Simulation summary

CoNi₃(11-20) in R-3m, #166, 6.1 Å film by hybrid DFT (HSE06) → E_vac − EF 4.13 eV
MgRuO3 in P6322 by DFT (PBEsol) → electronic density of states near the Fermi level (within about 0.4 eV) 0.570 states/eV per atom, G_VRH 66.60 GPa, aggregate Young's modulus Y (VRH) 171.3 GPa, elastic stiffness constant C11 186.1 GPa, elastic stiffness constant C12 88.91 GPa, elastic stiffness constant C13 60.41 GPa
ZrNiCuAl in F-43m, Au substituting for Cu, 1 in 8 by DFT (PBEsol) → substitution energy -0.01 eV
PdPt3Sn8 in Pm-3m by DFT (PBEsol) → polycrystalline shear wave velocity 1.736 km s⁻¹, Debye temperature ΘD from the average sound velocity 206.4 K
NbRh in Pmma, #51, platinum at the rhodium position (PtRh) (site 2 of 2), 1 in 12 by r²SCAN+rVV10 → electronic density of states near the Fermi level (within about 0.4 eV) 0.820 states/eV per atom
Ga₂AlN₃ in P-4m2, #115, neutral hydrogen interstitial defect (Hᵢ), 48-atom cell, from the pure elements by DFT (r2SCAN) → formation energy E_f 3.46 eV
Sr₄Ag(101) in I4/m, #87, 11.2 Å film by DFT (r2SCAN) → electronic density of states near the Fermi level (within about 0.2 eV) 1.145 states/eV per atom
Ca₃Mg₂Au₃ in P6₃/mcm, #193, neutral vacancy on the gold sublattice (VAu), 32-atom cell by DFT (r2SCAN) → mean radial displacement of the defect's first coordination shell (positive outward) 0.029 Å, maximum displacement of a host atom from its unrelaxed position 0.304 Å
RuNi₂Pt₂Pd in I-4m2, #119 by N12 → magnetization M 0.00 Bohr magnetons per atom
Sc3Sb2S in P-3m1 by DFT (PBEsol) → ΔHf -1.29 eV atom⁻¹
PbSn₅Se₆(010) in C2/m, #12, 12.7 Å film by DFT (r2SCAN) → theoretical band gap 0.88 eV
MgCdIn₄O₈ in C2/m, #12, neutral vacancy on the indium sublattice (VIn) (4-fold site), 28-atom cell by hybrid DFT (HSE06) → theoretical highest occupied to lowest unoccupied eigenvalue gap 0.234 eV, net μ_spin per cell 3 μB, maximum spin magnetic moment on a single atom 0.671 μB
V3Cu in Pm-3n, neutral V vacancy, 32-atom cell, V-rich by DFT (r2SCAN) (remark: doubtful) → formation energy E_f 1.99 eV
Nb₆AsPS₁₂ in Pm, #6 by PET-MAD-S 1.6 (machine-learned potential) → ΔHf -0.88 eV atom⁻¹
Ta₃Si in P1, #1, niobium at the tantalum position (NbTa) (4-fold site), 1 in 24 by DFT (r2SCAN) → electronic density of states near the Fermi level (within about 0.4 eV) 0.610 states/eV per atom
diindium trisulfide(110) in Imm2, #44, 11.2 Å film by HISS → ionisation energy 7.67 eV
InSn₂Te₄(110) in I-42d, #122, 3.7 Å film by WC → electronic density of states near the Fermi level (within about 0.2 eV) 0.689 states/eV per atom
Sr₆RhGa₂(10-10) in P-62m, #189, 22.9 Å film by DFT (PBEsol) → theoretical band gap 0.00 eV
gray elemental selenium, substitutional manganese atom (MnSe), 3.7% Mn by r²SCAN+rVV10 (remark: doubtful: the moment doesn't fit the electron count, so bands are partly filled on this k-mesh) → net μ_spin per cell 3.22 μB, maximum spin magnetic moment on a single atom 3.617 μB
ZrNiGe(001) in Pnma, #62, 14.6 Å film by PET-OMAD-S (machine-learned potential) → surface energy γ 2.36 J/m²
Ta₅Mo(110) in P4/mmm, #123, 4.6 Å film by DFT (r2SCAN) → E_vac − EF 4.64 eV
ZrIrGa₂ in Cmcm, #63 by DFT (PBEsol) → electronic density of states near the Fermi level (within about 0.2 eV) 0.419 states/eV per atom, G_VRH 62.59 GPa, aggregate Young's modulus Y (VRH) 166.5 GPa, Poisson's ratio (Voigt–Reuss–Hill average) 0.331, longitudinal wave velocity of the polycrystalline aggregate 4.794 km s⁻¹, polycrystalline shear wave velocity 2.412 km s⁻¹
K2NiF6 in Fm-3m, (111) surface, 14.0 Å film by DFT (PBEsol) → ionisation energy 7.48 eV
In₃Al₂PAs₄(100) in Imm2, #44, 6.2 Å film by hybrid DFT (HSE06) → surface energy γ 0.70 J/m²